With TASK on r²SCAN geometries, we obtain for heavily doped InAs (F-43m) with 3.12% substitution of In by Zr ([Zr] = 5.6×10²⁰ cm⁻³) (periodic array of neutral dopants, at the undoped r2SCAN+rVV10 lattice, site symmetry 222, no spin-orbit coupling) (remark: not checked against measurements; another form is close in energy, and other methods may prefer it; dopant states pin the Fermi level, so the carrier count is an estimate) a centroid of the third-lowest spin-majority Zr d resonance in the CB relative to E_VBM of 2.64 eV, a bottom of the third-lowest majority-spin Zr d level in the conduction band (above the valence band edge) of 2.53 eV, a top of the third-lowest majority-spin Zr d level in the conduction band (above the valence band edge) of 2.86 eV, a filling of the third-lowest majority-spin Zr d level in the conduction band of 0.0 % and a share on Zr of the third-lowest majority-spin Zr d level in the conduction band of 32 %.